Simulation summary

According to r²SCAN, PdRhLaCa (Amm2, no. 38) has an elastic constant C$_{11}$ of 99.4 GPa, an elastic constant C$_{12}$ of 59.2 GPa, an elastic constant C$_{13}$ of 56.5 GPa, an elastic constant C$_{22}$ of 105 GPa, an elastic constant C$_{23}$ of 42.3 GPa and an elastic constant C$_{33}$ of 89.0 GPa.